Computed values

## Mg2Pt4AlSi3 (P-4m2), neutral Pt-on-Mg antisite, 40-atom cell
LDA results
density of states N(E) averaged over approximately E_F ± 0.4 eV: 0.388 states/eV per atom

## orthorhombic HfMoGe (Pnma)
optB86b-vdW results
density of states N(E) averaged over approximately E_F ± 0.4 eV: 0.468 states/eV per atom

## CaAu2Zn2Ga2 (R-3m)
PBEsol results
density of states N(E) averaged over approximately E_F ± 0.4 eV: 0.365 states/eV per atom

## trigonal RuRhCoAl (P3m1), neutral antisite Al on the Ru sublattice, cell size N_atoms = 36
PBEsol results
density of states N(E) averaged over approximately E_F ± 0.4 eV: 0.924 states/eV per atom
spin polarization near E_F: -19.62 %
maximum local spin moment: 1.720 μB

## tetragonal Y₂SiS (I4₁/amd), neutral S self-interstitial, cell size N_atoms = 32
HSE06 results
density of states N(E) averaged over approximately E_F ± 0.4 eV: 0.168 states/eV per atom

## tetragonal Ba₂TaS₂Se₂ (I4/mmm), neutral antisite S on the Se sublattice, cell size N_atoms = 35
PBEsol results
density of states N(E) averaged over approximately E_F ± 0.4 eV: 0.372 states/eV per atom

## tetragonal SrYCr₂O₈ (I4̄m2), neutral vacancy on the O sublattice (site 1 of 2), cell size N_atoms = 36
r2SCAN results
density of states N(E) averaged over approximately E_F ± 0.4 eV: 0.351 states/eV per atom
spin polarization near E_F: 96.89 %
cell spin magnetic moment: 5 μB
maximum local spin moment: 2.199 μB

## Sc2SiS (Cmcm), As substituting for Si, 1 in 8
PBEsol results
density of states N(E) averaged over approximately E_F ± 0.4 eV: 0.500 states/eV per atom